First-principles data

polar orthorhombic (space group No. 29) ZrO2 co-substituted with La (12.5% of cation sites) and Ce (6.25% of cation sites) plus compensating O-site vacancies (3.12% of O sites), zero pressure, one Zr26La4Ce2O62 SQS by r²SCAN+rVV10 (remark: the polar phase is strongly distorted) -> effective coordination number of oxygen 3.3, average bond length lav of O 2.170 Å
Sn-doped m-Hf0.5Zr0.5O2 (P21/c), 6.25 cat% Sn, epitaxial constraint: polar phase (001), biaxial strain +2%, orientation of lowest energy for this phase, 1 SQS, Hf15Zr15Sn2O64 by r²SCAN+rVV10 -> effective coordination number of oxygen 3.4, average bond length lav of O 2.132 Å
tetragonal (P42/nmc) Hf0.5Zr0.5O2 with Ga on 6.25% of the cation sites and compensating vacancies on 1.56% of the O sites, clamped to the polar phase's (111) plane at 0% biaxial strain, in its own lowest orientation, one quasi-random Hf15Zr15Ga2O63 cell by r²SCAN+rVV10 (remark: the tetragonal cell is distorted, and is tetragonal only on average) -> effective coordination number of oxygen 3.1, average bond length lav of O 2.117 Å
polar orthorhombic (Pca21) Hf0.5Zr0.5O2 with Ce on 6.25% of the cation sites, (001) film, -3% biaxial strain, one Hf15Zr15Ce2O64 SQS by r²SCAN+rVV10 -> effective coordination number of oxygen 3.4, average bond length lav of O 2.120 Å